| crystal | symmetry | method | remark | zone-center LO phonon frequency [cm-1] | observed |
|---|---|---|---|---|---|
| wolframite-type magnesium wolframate | No. 13 | PBE0 | the highest of several in any direction | 947 | - |
| orthorhombic palladium diselenide | - | PBE0 | the highest of several in any direction | 267 | - |
| spinel cobaltosic oxide | - | PBEsol+U, on the crystal relaxed again in that, with a U of 3.32 eV on Co | the highest of several | 699 | - |
| delafossite CuLaO₂ | No. 166 | RPBE | the highest of several in any direction | 642 | - |
| powellite (calcium molybdenum oxide) | - | r2SCAN+D3 | the highest of several in any direction | 921 | - |
| magnesium aluminium oxide spinel | - | LDA | the highest of several | 848 | - |
| CrO₆Sc₃ | No. 148 | LDA | the highest of several in any direction | 724 | - |
| tetrapotassium hexaniobate | No. 33 | r2SCAN+D3 | the highest of several in any direction | 945 | - |
| ZnCr2O4 | Fd-3m | revPBE+D3 | the highest of several | 661 | - |
| cadmium monoxide | No. 225 | revPBE | the same as its TO mode, since it is a metal in this method | 213 | zone-centre LO phonon = 528 cm⁻¹ |
| BaMnO3 | P63mc | PBE | the highest of several in any direction | 653 | - |
| pyrochlore yttrium dititanate | - | PBE0 | the highest of several | 749 | - |
| caesium hexafluorohafnate | No. 164 | PBE | the highest of several in any direction | 505 | - |
| anatase titanium(IV) oxide | - | r2SCANh | the highest of several in any direction | 885 | - |
| rhombohedral chromic bromide | - | r2SCAN+D4 | the highest of several in any direction; with HSE06's ε∞ | 313 | - |
| LHO pyrochlore | - | RPBE | the highest of several | 607 | - |